## hexagonal Ni4MgB (space group P6/mmm)
r2SCAN results
formation energy per atom: -0.17 eV per atom

## tetragonal CrCaCl4 (space group I4/mcm)
HSE06 results
Heyd–Scuseria–Ernzerhof (HSE06) energy gap Eg: 3.96 eV

## orthorhombic PdK4P2I2 (space group Cmcm)
HSE06 results
calculated minimum direct band gap: 2.10 eV

## trigonal AcLiSiS4 (space group P31)
HSEsol results
atomic volume: 22.5 Å3/atom

## BaCo2(PO4)2 (space group P-3)
r²SCAN+U fit to orders, mean field results
molecular-field Néel point (fit to ordered spin states): 6 K

## ThGeO4 (space group I41/amd)
r2SCAN results
net magnetic moment μ: 0.00 μ_B/atom

## tetragonal InVO4 (indium vanadate) (space group I-4)
r2SCAN results
ρ_calc: 2.80 g cm⁻³
decomposition energy (negative if stable): 168 meV atom⁻¹
cohesive energy: 5.19 eV per atom
experiment: InVO4 (phase not stated): density = 4.61 g/cm³ (crystalline phase)

## rhombohedral NbMnCl6 (space group R-3)
r²SCAN+U+rVV10 results
calculated minimum direct band gap: 0.57 eV